Compound & Symmetry & Theory & Reflectance (450 nm) [%] & Reflectance (550 nm) [%] & Reflectance (633 nm) [%] & Reflectance (650 nm) [%] \\
\hline
SrPtGe$_2$ & #166 & r2SCAN & 37 & 42 & 47 & 47 \\
TaVB3 & Cmcm & r2SCAN & 51 & 57 & 58 & 59 \\
MgZn$_6$Al$_2$ & #71 & r2SCAN & 82 & 82 & 83 & 83 \\
ZrTaW$_4$ & #216 & r2SCAN & 59 & 57 & 57 & 58 \\
Ba2SrCu2 & P4/mbm & r2SCAN & 46 & 49 & 58 & 60 \\
NbZnGa & #129 & r2SCAN & 50 & 51 & 51 & 51 \\
MgZr12Al3 & P4/mmm & r2SCAN & 54 & 57 & 56 & 56 \\
SmCo₂B₂ & I4/mmm & r2SCAN & 41 & 49 & 52 & 53 \\
Fe$_6$IrGe & #123 & r2SCAN & 54 & 57 & 62 & 62 \\
Rh$_2$ZrGa & #139 & r2SCAN & 47 & 49 & 46 & 46 \\
CaGaSb & #63 & r2SCAN+rVV10 & 52 & 46 & 41 & 40 \\
TiVIn$_2$ & #123 & r2SCAN & 46 & 51 & 51 & 51 \\
LaMg$_5$Sb$_4$ & #164 & r2SCAN+rVV10 & 42 & 38 & 33 & 32 \\
CaScPt & #129 & r2SCAN & 31 & 55 & 59 & 58 \\
MgAl$_2$ & #194 & r2SCAN & 85 & 85 & 86 & 86 \\
ScInSn$_2$ & #123 & r2SCAN & 54 & 64 & 70 & 70 \\
cubic TiAl$_3$ & - & r2SCAN & 45 & 49 & 44 & 43 \\
NbPd12Cu3 & P4/mmm & r2SCAN & 56 & 63 & 69 & 69 \\
ScNi$_2$In$_2$ & #129 & r2SCAN & 51 & 55 & 56 & 55 \\
CaIrGe$_2$Si & #107 & r2SCAN & 46 & 54 & 64 & 65 \\
ZrNiAl3 & Pnma & r2SCAN & 51 & 50 & 52 & 52 \\
Sr$_2$Au$_3$Al$_6$ & #189 & r2SCAN & 55 & 50 & 64 & 66 \\
Pd$_5$Ag$_2$Sb & #139 & r2SCAN & 57 & 60 & 63 & 64 \\
BaNiGa$_3$ & #63 & r2SCAN & 47 & 54 & 62 & 63 \\